| compound | case | method | remark | result |
|---|---|---|---|---|
| the reaction NiCp(NO)* + H* → Ni(NO)* + CpH* on Al-terminated Ni2Al3(10-11) | - | harmonic transition-state theory on rev-vdW-DF2 | this method missed its lab check on barriers; a ligand is bound by another atom than usual; probably too high; only an estimate, as no saddle converged | common logarithm of the rate constant of the back reaction in s⁻¹ per site, at 300 °C and unit coverages -6.6 |
| the reaction Ru(cod)(CO)3* + O* → Ru(cyclo[CCH2CH2CHCHCH2CH2CH])(CO)3* + OH* on Ru(0001) | cod: 1,5-cyclooctadiene | harmonic transition-state theory on optB88-vdW//rev-vdW-DF2 | the same calculation in rev-vdW-DF2 missed its lab check on barriers; a ligand is bound by another atom than usual; an adsorbate's ring lies on the surface, and has nearly left its metal; only an estimate, as no saddle converged | common logarithm of the rate constant of the back reaction in s⁻¹ per site, at 300 °C and unit coverages -0.6 |
| HCl(ads) + O(ads) → OH(ads) + Cl(ads) on Si/Ti-terminated Ti5Si3(0001) | - | harmonic transition-state theory on r²SCAN+rVV10//rev-vdW-DF2 | the same calculation in rev-vdW-DF2 missed its lab check on barriers; run without spin, with rev-vdW-DF2's change with spin added; the program warned about an electronic state | common logarithm of the rate constant of the back reaction in s⁻¹ per site, at 300 °C and unit coverages 0.1 |
| Si2H6(ads) → 2 SiH3(ads) on Mo(321) with 6.3 preadsorbed Br atoms per nm² | 1.11 nm² cell | harmonic transition-state theory on r²SCAN+rVV10//rev-vdW-DF2 | the same calculation in rev-vdW-DF2 missed its lab check on clean surfaces' barriers; the layer rearranges into a higher form than its reference, and a lower one may exist; the barrier may be far too high, as the path may not begin at the reactant's lowest pose; only an estimate, as no saddle converged | common logarithm of the rate constant of the back reaction in s⁻¹ per site, at 300 °C and unit coverages -15.4 |
| SiH3CH3* dissociating to SiH2CH3* + H* on Ni/Si-terminated NiSi(111) at 1.3 iPr-amd/nm² | 1.54 nm² cell, iPr-amd: N,N'-diisopropylacetamidinate | harmonic transition-state theory on rev-vdW-DF2 | this method missed its lab check on clean surfaces' barriers; only an estimate, as no saddle converged | common logarithm of the rate constant of the back reaction in s⁻¹ per site, at 300 °C and unit coverages 3.2; log₁₀ of the reaction probability per gas-surface collision at 300 °C, without blocking by the layer -1.5 |
| AlH(CH3)2* → AlH(CH3)* + CH3* over RhAl(110) terminated by Al and Rh, Cl precoverage 5.9 nm⁻² | 1.01 nm² cell | harmonic transition-state theory on rev-vdW-DF2 | this method missed its lab check on clean surfaces' barriers; the layer rearranges into a higher form than its reference, and a lower one may exist; no saddle, and the path may rise further | common logarithm of the rate constant of the back reaction in s⁻¹ per site, at 300 °C and unit coverages 8.2; log₁₀ of the reaction probability per gas-surface collision at 300 °C, without blocking by the layer 0.0 |
| NiCl2(ad) → NiCl(ad) + Cl(ad) on Ni-terminated δ-Ni2Si(100) (axis lengths b < a < c) with Ni precoverage 22.9 nm⁻² | 1.05 nm² cell | harmonic transition-state theory on optB88-vdW//rev-vdW-DF2 | the same calculation in rev-vdW-DF2 missed its lab check on clean surfaces' barriers; no saddle was found on the path | common logarithm of the rate constant of the back reaction in s⁻¹ per site, at 300 °C and unit coverages 11.5; base-10 logarithm of the reactive sticking coefficient at 300 °C 0.0 |
| bond-breaking step that turns adsorbed Hf(NH3)I2 into adsorbed Hf(NH3)I plus iodine adatom on Hf/N-terminated HfN(100) | - | harmonic transition-state theory on RPBE//rev-vdW-DF2 | a lower minimum than the products' lies just after the saddle | common logarithm of the rate constant of the back reaction in s⁻¹ per site, at 300 °C and unit coverages 10.5 |